HSE06 run on Si(001)/SiO2/HfO2 structure with aluminum incorporated in the gate dielectric, O atom (bonded to 2 Si at 1.60 to 1.64 Å with an angle of 152°; 3.3 Å from the defect's centre; 1.0 Å into the amorphous SiO2 from the Si/SiO2 interface at the channel's upper face) at a Si dangling bond (backed by three Si) (charge 0; spin moment 1 μB; 0.7 Å into the Si from the Si/SiO2 interface at the channel's upper face) in a stack (remark: one small model of the interface) finished: ground-state O partial charge from intrinsic atomic orbitals = -0.90 e
HSE06 run on SiO2/Si(001), O atom (bonded to 2 Si at 1.62 to 1.65 Å with an angle of 137°; 2.2 Å from the defect's centre; 1.9 Å into the amorphous SiO2 from the interface) at a Si dangling bond (backed by three O) with added Cl (charge 0; 2.9 Å into the amorphous SiO2 from the interface) in a stack (remark: one small model of the interface) finished: ground-state O partial charge from intrinsic atomic orbitals = -0.91 e
HSE06 run on amorphous InGaZnO4 with an amorphous SiO2 overlayer, O atom (bonded to 1 Si at 1.67 Å and 2 In at 2.09 to 2.19 Å; 2.9 Å from the defect's centre; 1.2 Å into the amorphous InGaZnO4 from the interface) at an O vacancy with added F (charge +1; 1.3 Å into the amorphous InGaZnO4 from the interface) in a stack (remark: one small model of the interface; includes a wider rearrangement of the stack) finished: ground-state O partial charge from intrinsic atomic orbitals = -0.88 e
HSE06 run on SiO2/Si0.75Ge0.25(110) strained to Si, added O atom (bonded to 2 Si at 1.61 to 1.62 Å with an angle of 136°; 0.3 Å into the Si0.75Ge0.25 from the interface) at interstitial O (charge 0; 0.3 Å into the Si0.75Ge0.25 from the interface) in a stack (remark: one small model of the interface) finished: ground-state O partial charge from intrinsic atomic orbitals = -0.89 e
HSE06 run on monoclinic HfO2(001) slab supported on non-crystalline SiO2, O atom (bonded to 1 Si at 1.69 Å and 2 Hf at 2.12 Å; 2.8 Å from the defect's centre; 0.1 Å into the monoclinic HfO2 from the interface) at interstitial H (charge -1; 2.3 Å into the amorphous SiO2 from the interface) in a stack (remark: one small model of the interface; includes a wider rearrangement of the stack; atoms move off their sites) finished: ground-state O partial charge from intrinsic atomic orbitals = -0.83 e
HSE06 run on (0001) Al0.25Ga0.75N capped with Al2O3, O atom (bonded to 3 Al at 1.74 to 1.84 Å; 2.8 Å from the defect's centre; 5.1 Å into the amorphous Al2O3 from the interface at the Ga face (0001) of Al0.25Ga0.75N) at an O vacancy (charge 0; 3.2 Å into the amorphous Al2O3 from the interface at the N face (000-1) of Al0.25Ga0.75N) in a stack (remark: one small model of the interface; the glass has partly ordered) finished: ground-state O partial charge from intrinsic atomic orbitals = -0.90 e
HSE06 run on (100)-oriented orthorhombic Hf0.5Zr0.5O2 on amorphous SiO2, O atom (bonded to 2 Si at 1.62 Å with an angle of 122°; 6.2 Å into the amorphous SiO2 from the interface) in a stack (remark: one small model of the interface; the alloy is an ordered stand-in) finished: ground-state O partial charge from intrinsic atomic orbitals = -0.92 e
HSE06 run on orthorhombic Hf0.5Zr0.5O2(100) on amorphous Al2O3, O atom (bonded to 2 Al at 1.75 to 1.84 Å and 1 Hf at 2.28 Å; 0.8 Å into the amorphous Al2O3 from the interface) in a stack (remark: one small model of the interface; the alloy is an ordered stand-in) finished: ground-state O partial charge from intrinsic atomic orbitals = -0.90 e
HSE06 run on amorphous Al2O3 on (-201) β-Ga2O3, O atom (bonded to 3 Ga at 1.83 to 1.95 Å; 2.9 Å from the defect's centre; 3.5 Å into the β-Ga2O3 from the interface) at an O vacancy with added H (charge +1; 1.0 Å into the β-Ga2O3 from the interface) in a stack (remark: one small model of the interface; the glass has partly ordered) finished: ground-state O partial charge from intrinsic atomic orbitals = -0.76 e
HSE06 run on amorphous InGaZn4O7 with an amorphous HfO2 overlayer, O atom (bonded to 3 Zn at 1.90 to 2.03 Å and 1 Hf at 2.42 Å; 2.6 Å from the defect's centre; 1.2 Å into the amorphous InGaZn4O7 from the interface) at an O vacancy with added NH (charge 0; 1.2 Å into the amorphous InGaZn4O7 from the interface) in a stack (remark: one small model of the interface) finished: ground-state O partial charge from intrinsic atomic orbitals = -1.29 e
HSE06 run on amorphous Al2O3 on amorphous InGaZnO4, O atom (bonded to 3 Al at 1.73 to 1.93 Å; 2.2 Å from the defect's centre; 2.3 Å into the amorphous Al2O3 from the interface) at an O vacancy (charge +2; 0.4 Å into the amorphous Al2O3 from the interface) in a stack (remark: one small model of the interface; includes a wider rearrangement of the stack; atoms move off their sites) finished: ground-state O partial charge from intrinsic atomic orbitals = -0.89 e
HSE06 run on amorphous In2O3 with an amorphous HfO2 overlayer, O atom (bonded to 4 In at 2.19 to 2.26 Å; 5.6 Å into the amorphous In2O3 from the interface) in a stack (remark: one small model of the interface) finished: ground-state O partial charge from intrinsic atomic orbitals = -0.84 e
HSE06 run on SiO2 on (11-20) 4H-SiC, O atom (bonded to 2 Si at 1.59 Å with an angle of 174°; 3.2 Å from the defect's centre; 2.2 Å into the amorphous SiO2 from the interface) at a Si dangling bond (backed by three C) with added F (charge 0; 0.2 Å into the 4H-SiC from the interface) in a stack (remark: one small model of the interface) finished: ground-state O partial charge from intrinsic atomic orbitals = -0.90 e
HSE06 run on amorphous HfO2 on amorphous In3GaZn2O8, O atom (bonded to 1 Ga at 1.91 Å, 1 In at 2.16 Å and 1 Hf at 2.27 Å; 2.9 Å from the defect's centre; 2.1 Å into the amorphous In3GaZn2O8 from the interface) at N on O's site with added H (charge 0; 2.4 Å into the amorphous In3GaZn2O8 from the interface) in a stack (remark: one small model of the interface; a lower structure may be missing) finished: ground-state O partial charge from intrinsic atomic orbitals = -0.85 e
HSE06 run on amorphous InGa3Zn2O8 with an amorphous Al2O3 overlayer, O atom (bonded to 1 H at 0.99 Å, 1 Al at 1.83 Å and 1 Ga at 1.96 Å; bonded to the added H; at the interface) at an O vacancy with added 2 H (charge +4; 0.7 Å into the amorphous InGa3Zn2O8 from the interface) in a stack (remark: one small model of the interface; includes a wider rearrangement of the stack; the passivant doesn't stay bonded at the defect) finished: ground-state O partial charge from intrinsic atomic orbitals = -0.76 e
HSE06 run on (0001) GaN capped with Al2O3, O atom (bonded to 3 Al at 1.77 to 1.84 Å; 3.3 Å into the amorphous Al2O3 from the interface at the N face (000-1) of GaN) in a stack (remark: one small model of the interface; the glass has partly ordered) finished: ground-state O partial charge from intrinsic atomic orbitals = -0.91 e
HSE06 run on Al2O3 on (0001) 4H-SiC, O atom (bonded to 2 Al at 1.74 to 1.79 Å with an angle of 114°; 3.1 Å into the amorphous Al2O3 from the interface at the Si face (0001) of 4H-SiC) in a stack (remark: one small model of the interface) finished: ground-state O partial charge from intrinsic atomic orbitals = -0.92 e
HSE06 run on Al2O3 on As-terminated In0.5Ga0.5As(001), O atom (bonded to 4 Al at 1.85 to 1.93 Å; 5.6 Å into the amorphous Al2O3 from the interface) in a stack (remark: one small model of the interface; the alloy is an ordered stand-in) finished: ground-state O partial charge from intrinsic atomic orbitals = -0.88 e